{"compound": "scandium–hafnium neutral-atom pair in isolation", "system": "lowest electronic state found", "method": "scalar-relativistic r2SCAN", "ΔE from the lowest to the next-lowest electronic configuration found at R = 0.9 Å [eV]": 0.12, "ΔE from the lowest to the next-lowest electronic configuration found at R = 1 Å [eV]": 0.29, "ΔE from the lowest to the next-lowest electronic configuration found at R = 1.1 Å [eV]": 0.77, "ΔE from the lowest to the next-lowest electronic configuration found at R = 1.2 Å [eV]": 0.42, "ΔE from the lowest to the next-lowest electronic configuration found at R = 1.3 Å [eV]": 0.06, "ΔE from the lowest to the next-lowest electronic configuration found at R = 1.4 Å [eV]": 0.27}
{"compound": "ferroelectric orthorhombic HfO₂", "system": "titanium replacing hafnium", "method": "G0W0 from r2SCAN + r2SCAN relaxation energies", "remark": "less sure for a partly filled d or f shell; the host's gap may be too narrow; not converged with the cell's size; not checked against measurements", "trap level E_t − E_v (0/-) [eV]": 3.89}